DFT results

PET-OMat-S (machine-learned potential) gives TiCrRu4Ir2 (Cmmm) a ΔEf of -0.21 eV per atom.